Simulation summary

- Na2Au (I4/mcm), (100) surface, 11.1 Å film: DFT-PBE average nearest-neighbour interatomic distance 2.951 Å, film thickness (nucleus to nucleus) 10.19 Å, shortest interatomic distance 2.835 Å
- D03 Fe3Co (110) surface, 8.0 Å film: DFT-PBE average nearest-neighbour interatomic distance 2.433 Å, film thickness (nucleus to nucleus) 6.122 Å, shortest interatomic distance 2.393 Å
- gadolinium oxyselenide (10-11) surface (P-3m1), 9.0 Å film: DFT-PBEsol average nearest-neighbour interatomic distance 2.317 Å, film thickness (nucleus to nucleus) 7.709 Å, shortest interatomic distance 2.095 Å
- chalcopyrite copper gallium diselenide (110) surface, 8.0 Å film: DFT-PBE average nearest-neighbour interatomic distance 2.394 Å, film thickness (nucleus to nucleus) 6.742 Å, shortest interatomic distance 2.343 Å
- IrPt (C2/m), (100) surface, 4.5 Å film: DFT-PBE average nearest-neighbour interatomic distance 2.677 Å, film thickness (nucleus to nucleus) 2.455 Å, shortest interatomic distance 2.592 Å
- 3R-NbS2 (R3m), sheet, 4 layers: PBE+D3(BJ) average nearest-neighbour interatomic distance 2.467 Å, height difference Δz between the highest and lowest atoms 20.92 Å, average interlayer spacing 5.925 Å
- lead selenide, slab model of the (110) surface, about 13 Å thick, with Ge for the outermost Pb: rev-vdW-DF2 average nearest-neighbour interatomic distance 2.824 Å, height difference Δz between the highest and lowest atoms 10.69 Å, shortest interatomic distance between a substituted site and the remainder of the film 2.690 Å
- MnNbAs2 (P-3m1), (10-10) surface, 12.4 Å film: DFT-PBE average nearest-neighbour interatomic distance 2.516 Å, film thickness (nucleus to nucleus) 11.57 Å, shortest interatomic distance 2.477 Å